{"compound": "hydroxylated anatase TiO2(001), with 4.7 terminal OH per nm²", "system": "surface Ti atom (bonded to 5 O, and to O of the adsorbate; 1.5 Å below the adsorbate-free surface's top heavy atom) beside the adsorbed product of the step O-Ti(OMe)3* + H2O → O-Ti(OH)(OMe)2* + MeOH (earlier: Ti(OMe)4 monomer binds at O-H and loses OMe as MeOH), coverage 0.78 per nm²", "method": "HSE06 ΔSCF on r2SCAN+rVV10 geometries", "remark": "its lab check passed, but had no case like this; the real surface's full reconstruction is left out; its calibration, in a metal, may not carry over; the product may have lower forms; less sure for a transition metal in a compound", "E_B(Ti 2p3/2) (adsorbate-free surface E_vac = 0, calibrated to one experimental line) [eV]": 463.76}